DFT results

Within PET-MAD-S 1.6 (machine-learned potential), CdSr4O5 in C2/m (remark: without LO-TO splitting) is found to have a highest zone-center phonon frequency of 429 cm⁻¹. Nb2ZnAl3 in R-3m was studied in HSE06 (remark: without LO-TO splitting), where its highest zone-center phonon frequency equals 528 cm⁻¹. Within EAM (force field), CoNiCu6 in Cmmm (remark: without LO-TO splitting) is found to have a highest zone-center phonon frequency of 265 cm⁻¹. Within PBEsol, AgPO3 (silver metaphosphate) in R-3 (remark: without LO-TO splitting) is found to have a highest zone-center phonon frequency of 864 cm⁻¹. Li2MgCdAs2 in P-4m2 was studied in MACE-MPA-0+D3(BJ) (machine-learned potential) (remark: without LO-TO splitting), where its highest zone-center phonon frequency equals 345 cm⁻¹. Within HSE06+D3(BJ), Mg4S2I3Br in Cm (remark: without LO-TO splitting) is found to have a highest zone-center phonon frequency of 347 cm⁻¹. Within MACE-MPA-0 (machine-learned potential), CaCu2Zn3O6 in P31m (remark: without LO-TO splitting) is found to have a highest zone-center phonon frequency of 458 cm⁻¹. α-La2WO6 (under biaxial strain of -1.5% in the (001) plane) was studied in PBEsol (remark: without LO-TO splitting), where its highest zone-center phonon frequency equals 883 cm⁻¹. SiH8 in I-4m2 (under an applied pressure of 0.5 GPa) was studied in vdW-DF-C09 (remark: without LO-TO splitting), where its highest zone-center phonon frequency equals 4091 cm⁻¹. Within PBEsol, Bi2S2Te in I4/mmm (remark: without LO-TO splitting) is found to have a highest zone-center phonon frequency of 287 cm⁻¹. Within PBEsol, Nb2V2Si4As3P in I4mm (remark: without LO-TO splitting) is found to have a highest zone-center phonon frequency of 524 cm⁻¹. Within PET-OMat-S (machine-learned potential), CsSrBi in P4/nmm (remark: without LO-TO splitting) is found to have a highest zone-center phonon frequency of 118 cm⁻¹. Within PBEsol, CuBGe4N4 in P-43m (remark: without LO-TO splitting) is found to have a highest zone-center phonon frequency of 1098 cm⁻¹. C10H14O4Pt in P-1 (under an applied pressure of 4 GPa) was studied in rVV10 (remark: without LO-TO splitting), where its highest zone-center phonon frequency equals 3151 cm⁻¹. Within SevenNet-0 (machine-learned potential), PbHg3Te4 in I-42m (remark: without LO-TO splitting) is found to have a highest zone-center phonon frequency of 119 cm⁻¹. Within PET-OMat-S (machine-learned potential), Fe8Hg in I4/mmm (remark: without LO-TO splitting) is found to have a highest zone-center phonon frequency of 308 cm⁻¹. TaPd in Pm-3m was studied in HSE06 (remark: without LO-TO splitting), where its highest zone-center phonon frequency equals 88 cm⁻¹. Within r²SCAN, InAlO3 in R3c (under biaxial strain of -3% in the (10-10) plane) (remark: without LO-TO splitting) is found to have a highest zone-center phonon frequency of 747 cm⁻¹. Ni5Si2 in C2/c was studied in MACE-MPA-0 (machine-learned potential) (remark: without LO-TO splitting), where its highest zone-center phonon frequency equals 373 cm⁻¹. CsNa2AsO4 in I-42m was studied in MACE-MPA-0+D3(BJ) (machine-learned potential) (remark: without LO-TO splitting), where its highest zone-center phonon frequency equals 759 cm⁻¹. Sc3Ni4Zn2 in C2/m was studied in PBEsol (remark: without LO-TO splitting), where its highest zone-center phonon frequency equals 266 cm⁻¹. Within MACE-MPA-0 (machine-learned potential), Co2AlSn2 in P-3m1 (remark: without LO-TO splitting) is found to have a highest zone-center phonon frequency of 275 cm⁻¹. Within PET-OMat-S (machine-learned potential), Hf3Zr3VBi2 in P-62m (remark: without LO-TO splitting) is found to have a highest zone-center phonon frequency of 281 cm⁻¹. Within PBEsol, MnAl6Pb2 in P-62m (remark: without LO-TO splitting) is found to have a highest zone-center phonon frequency of 327 cm⁻¹.